First-principles data

rev-vdW-DF2 predicts that adsorbed CHCHCHC on Al-terminated RuAl(100) has a nearest-neighbour C_ads–Al_surf distance of 1.94 Å, a nearest-neighbour C_ads–Ru_surf distance of 2.28 Å, a length of the longest C-C bond within the adsorbed species of 1.45 Å and a C–H bond length in the adsorbate of 1.10 Å.